Simulation summary

| compound | case | functional | remark | ΔE_bulk of the parent phase relative to the m-phase (P21/c) [meV per cation] |
|---|---|---|---|---|
| free-standing HfO2 slab (parent phase: polar orthorhombic Pca21, orientation: (011), cation layers: 3) | polar axis c, bare, faces named by its polarization as cut | PBEsol on r2SCAN+rVV10 geometries | not checked against measurements | 60.0 |
| a free-standing (100) film of 2 cation layers cut from polar orthorhombic (Pca21) ZrO2 | polar axis c, bare | r2SCAN on r2SCAN+rVV10 geometries | not checked against measurements | 50.0 |